ordered Hf<sub>0.5</sub>Zr<sub>0.5</sub>GeO<sub>4</sub> [I-4], aluminum substitutional on germanium (site 2 of 2), 1 in 4 by DFT (PBE) => calculated maximum gap around the Fermi energy 3.957 eV, calculated energy gap between occupied and unoccupied states 0.000 eV
(100)-oriented NbMo<sub>2</sub> surface [Fmmm], 7.9 Å film by RPBE => density of states within about 0.2 eV of the Fermi energy 1.026 states/eV per atom
B2 HfCo [Pm-3m], Sc substituting for Hf, 1 in 16 by DFT (PBEsol) (remark: not the ground state; doubtful) => M<sub>tot</sub> per cell 6.44 μ_B, largest single-site spin moment (m<sub>max</sub>) 0.483 μ_B
TiNbCN [P4/mmm] by DFT (PBEsol) => lowest optical phonon frequency at Γ (imaginary shown as negative) 235.1 cm^-1